DFT results

PBEsol run on ZrPtGe (zirconium platinum germanide) (P2₁/m) finished: average distance from the Zr site to its 12 nearest neighbors = 2.905 angstrom